Within rMS-RPBEl, the (110) facet of TaZr3Si2 (Fmm2, no. 42) (4.5 Å thick film) is found to have a work function of 3.45 eV.